Calculated properties

compound	system	method	remark	ionization energy of occupied level 13, counted from the highest, degenerate levels grouped [eV]	ionization energy of occupied level 14, counted from the highest, degenerate levels grouped [eV]	ionization energy of occupied level 15, counted from the highest, degenerate levels grouped [eV]	ionization energy of occupied level 16, counted from the highest, degenerate levels grouped [eV]	ionization energy of occupied level 17, counted from the highest, degenerate levels grouped [eV]	ionization energy of occupied level 18, counted from the highest, degenerate levels grouped [eV]
gaseous Ta(NtBu)(NEtMe)3	name: (tert-butylimido)tris(ethylmethylamido)tantalum (TBTEMT)	G0W0@ωB97X-D3(BJ)//ωB97X-D3(BJ)	not checked against measurements	13.5	13.7	13.8	14.0	14.2	14.7